First-principles data

CF3COOH adsorbed on Ru(0001), with a quarter layer of O in hcp hollows (2×2), coverage 0.99 per nm², intact; vdW-DF2; length of the shortest adsorbate-to-surface O-Ru bond: 2.27 Å
acetone adsorbed on bare RuAl(110), coverage 1.00 per nm², intact; r2SCAN+rVV10; length of the shortest adsorbate-to-surface O-Ru bond: 2.17 Å; length of the shortest adsorbate-to-surface C-Ru bond: 2.10 Å; length of the shortest adsorbate-to-surface O-Al bond: 2.04 Å; largest change in C-O bond length on adsorption: 0.204 Å; largest change in C-H bond length on adsorption: 0.016 Å